Computed values

r²SCAN predicts that the neutral Sn vacancy (next to 6 S) in a sheet of TaSn$_3$S$_6$Se$_2$ (36-atom supercell, elemental reference states) has a formation energy of 3.06 eV. LDA predicts that a neutral N interstitial in Ag$_3$Sn (P6$_3$/mmc, No. 194) (supercell size: 24 atoms, chemical potential limit: Sn-rich) (remark: doubtful: it includes the strain energy of another functional's geometry) has a formation energy of 1.84 eV.